Computed values

Formula & Space group & Functional & Result \\
\hline
MgBe$_{2}$H$_{6}$ & C2/m, #12 & HSE06 & formation energy -0.07 eV/atom \\
ZrTi$_{2}$TaB$_{6}$ & Amm2, #38 & r2SCAN & volume 10.0 Å³/atom \\
Ca$_{4}$Mn$_{2}$As$_{2}$Te$_{3}$ & P$\bar{3}$m1, #164 & r2SCAN & magnetic moment 0.00 μB/atom \\
NpIr2Ge2 & I4/mmm & r2SCAN & density 14.13 g/cm³; cohesive energy 5.99 eV/atom; states at Fermi level 0.424 per eV per atom \\
TiP2Se3S3 & P-3 & r2SCAN & volume 26.1 Å³/atom \\
NaClF$_{6}$ & C2/m, #12 & PBE0 & formation energy -1.00 eV/atom \\
ScMn6Ge6 & Immm & r2SCAN & density 7.32 g/cm³; cohesive energy 3.86 eV/atom; states at Fermi level 0.398 per eV per atom \\
ZrMoBr$_{2}$Cl$_{6}$ & P2, #3 & r2SCAN+U+rVV10 & energy above competing phases 69 meV/atom \\
FeVWO$_{7}$ & R3, #146 & r2SCAN+U & largest atomic moment 4.01 μB; magnetisation 0.00 T; lead of parallel spins over the best other order -5 meV per magnetic atom \\
ZrMo$_{2}$Be$_{2}$ & P4/mbm, #127 & r2SCAN & bulk modulus 177 GPa \\
RbCuSe & P6$_{3}$/mmc, #194 & HSE06 & calculated band gap 1.31 eV \\
Cu$_{2}$PdCl$_{6}$ & P$\bar{3}$1m, #162 & r2SCAN & formation energy -0.64 eV/atom \\